r2SCAN+rVV10 gives bis(acetylacetonato)dioxomolybdenum adsorbed on a full inhibitor layer of acetylacetone (enol) (bound by Hacac → C5H7O2* + ½ H2; 2.7 per nm²), less one molecule per cell, on bare (110) face of tungsten (1.48 nm² surface unit cell) a shortest adsorbate–surface O–W distance (O of the adsorbate, W of the surface) of 2.03 angstrom, a precursor Mo height above the top non-hydrogen atom of the undisturbed layer of -0.8 angstrom and a Bader net charge of the adsorbate of -2.07 e.